Q: What does DFT-HSE06 give for a Zn atom (bonded to 3 O at 1.92 to 2.06 Å, 1 Zn at 2.44 Å and 1 In at 2.95 Å; 1.5 Å from the defect's centre; 5.4 Å into the amorphous In3GaZn2O8 from the interface) at an O vacancy (charge 0; 5.2 Å into the amorphous In3GaZn2O8 from the interface) in a stack of amorphous Al2O3 on amorphous In3GaZn2O8 (remark: one small model of the interface)?
A: The IAO atomic charge of zinc in the electronic ground state is 1.27 e.